Calculated properties

| Compound | Case | Functional | Remark | Highest harmonic vibrational frequency of the defect atoms (host fixed) [1/cm] | Bader charge on that Cl atom [e] |
|---|---|---|---|---|---|
| interstitial Cl in amorphous InGaZnO4 of low density (4.75 g/cm³) | charge -1, as a chloride ion, with Cl bonded to Zn at 2.36 Å, Zn at 2.37 Å | r²SCAN | a learned potential made the glass | 239 | -0.65 |